Task: estimate the r2SCAN result for InCo2Sm6 [Immm] (remark: 4f levels left out).
Answer: calculated band gap Eg 0.00 eV

Task: estimate the r2SCAN result for MgMn2Ga2 [P4/mbm].
Answer: calculated band gap Eg 0.00 eV

Q: What does HSE06 give for CdYCsBr6 [P312]?
A: The calculated band gap Eg is 4.66 eV.

Q: What does r²SCAN+U give for CaMoF6 [C2/m]?
A: The calculated band gap Eg is 1.96 eV.

Task: estimate the r²SCAN+U result for WP2O7 [P21].
Answer: calculated band gap Eg 2.10 eV

Q: What does r²SCAN+rVV10 give for OsHgNaO4 [Cmcm]?
A: The calculated band gap Eg is 0.28 eV.

Q: What does GW (G₀W₀@r²SCAN) give for PdN2O6 [P21/c]?
A: The calculated band gap Eg is 3.84 eV.

Task: estimate the r2SCAN result for CsV(PO4)2 [C2/m].
Answer: calculated band gap Eg 1.31 eV

Q: What does HSE06 give for GaAuCu2Se4 [I-42m]?
A: The calculated band gap Eg is 0.00 eV.

Task: estimate the r²SCAN+U result for NaNiGaF6 [P42nm].
Answer: calculated band gap Eg 5.36 eV

Task: estimate the HSE06 result for Cs2KCu2Cl6 [C2/m].
Answer: calculated band gap Eg 0.15 eV

Task: estimate the HSE06 result for RuY3O7 [Amm2].
Answer: calculated band gap Eg 2.29 eV

Q: What does HSE06 give for Zr2PrF11 [Ibam] (remark: 4f levels left out)?
A: The calculated band gap Eg is 8.31 eV.

Task: estimate the HSE06 result for C10H24CoN2O16S2 [P-1].
Answer: calculated band gap Eg 4.31 eV

Q: What does r2SCAN give for MnRbIO6 [P312]?
A: The calculated band gap Eg is 2.47 eV.

Task: estimate the HSE06 result for AlScBa2Te5 [Cmc21].
Answer: calculated band gap Eg 1.66 eV